Calculated properties

Formula; Symmetry; Functional; Result
hexagonal Ba7H12At2; P-6, #174; r2SCAN shifted to the HSE06 gap + SOC; "energy at which direct absorption first reaches 1 per micrometre 3.90 eV; calculated E_onset − Eg 0.27 eV; energy at which direct absorption first reaches 10 per micrometre 4.24 eV; direct-transition absorption coefficient α(589 nm) 0.00 per μm; ideal solar cell efficiency for a 0.5 μm thick absorber with direct absorption only 0.1 %"
rhombohedral GaInI2; R-3m, #166; hybrid DFT (HSE06); "calculated minimum direct energy gap 1.63 eV; calculated Eg^SOC 1.51 eV; calculated min. direct gap (incl. SOC) 1.57 eV"
orthorhombic Au4Na4Rb3; Immm, #71; DFT (r2SCAN); "spectral position of the reflectivity minimum 400 nm; dip reflectance 11 %"
orthorhombic Nb4Ta2Si5; Ibam, #72; DFT (r2SCAN); average interband ε₂ between 800 and 2500 nm 42
Zr6SnBi2; P-62m; DFT (r2SCAN); "small-sphere absorption in water over the 400–700 nm range 16 μm²/μm³; small-sphere absorption in water over the 700–1350 nm range 3.6 μm²/μm³"
monoclinic TiCdCsCl6; C2, #5; r2SCAN+U+rVV10; "hull distance 47 meV atom⁻¹; crystallographic density Dx 2.91 g/cm³"
tetragonal Sn3Pd4ScLa2; P-4m2, #115; DFT (r2SCAN); worst-axis resistivity scaling figure of merit ρ0 × λ 48.4 ×10⁻¹⁶ Ω m²
GdScGeH; I4/mmm; DFT (r2SCAN); heat of formation -0.78 eV atom⁻¹
Ti9Ga2Al; P4/mmm; DFT (r2SCAN); "principal component of the electric field gradient at the gallium site -0.22 ×10²¹ V/m²; quadrupole asymmetry parameter for gallium 0.00; size of the Ga NMR quadrupolar coupling CQ 0.901 MHz; Ga NQR frequency ν_NQR (highest line) 0.451 MHz; principal component of the electric field gradient at the aluminum site -0.27 ×10²¹ V/m²; quadrupole asymmetry parameter for aluminum 0.00"
orthorhombic Mg5ScLa6; Cmmm, #65; DFT (r2SCAN); "elastic stiffness constant C44 34.9 GPa; elastic stiffness constant C55 34.4 GPa; elastic stiffness constant C66 8.8 GPa"
Sc3ZrO; Cm; DFT (r2SCAN); "Bader partial charge averaged over Sc sites 1.06 e; Bader partial charge averaged over Zr sites -1.65 e; Bader partial charge averaged over O sites -1.54 e"
orthorhombic ZrO6S; Pnma, #62; DFT (r2SCAN); "n-type DOS effective mass 5.1 m_e; conduction band effective density of states Nc at 300 K 2.9e+20 cm⁻³; CB1–CB2 separation 0.00 eV; effective mass of holes 3.1 m_e; effective hole mass for density of states calculations 12 m_e; valence band effective density of states Nv at 300 K 1e+21 cm⁻³"